Simulation summary

Formula; System; Functional; Remark; ΔE to the non-interacting products (reaction energy) [eV]; Surface reaction energy excluding product desorption [eV]; Energy needed to release the adsorbed product into the gas phase [eV]
otherwise clean Ge(001)-2×1; "reaction C3H7* → H* + C3H6(g) (β-hydride elimination; the group's β H atom goes to a surface Ge atom that is two bonds from its site) at the two atoms of one dimer (Ge-C3H7 and Ge-H), 2.56 nm² cell"; RPBE//r2SCAN+rVV10; not checked against measurements; 1.14; 1.12; 0.02